[r²SCAN+rVV10] monoclinic CdMgTe₂(301̄) surface (Cm), terminated by CdMgTe2 over CdMgTe2, from the bulk band edges: ionization potential = 5.85 eV
[r2SCAN meta-GGA] monoclinic Ir₃InBa₄O₁₂(110) surface (C2/m), terminated by a half-occupied layer of In over Ba, O, 2 O, BaO and 2 O: γ_surf = 0.82 J m⁻²
[r2SCAN meta-GGA] tetragonal Ti₄SrBa₃O₁₂ (I4mm), Ba_Sr–Sr_Ba double antisite, charge: 0: formation energy of a close antisite pair = -0.02 eV
[r²SCAN with HSE06 band edges] triclinic MoSrN₃ (P1), Mo monovacancy, site at 0.48 0.51 0.98, multiplicity 1, Wyckoff letter a (remark: further charges may be stable): number of unpaired electrons (q = +4) = 0.00, number of unpaired electrons (q = +3) = 1, number of unpaired electrons (q = +1) = 1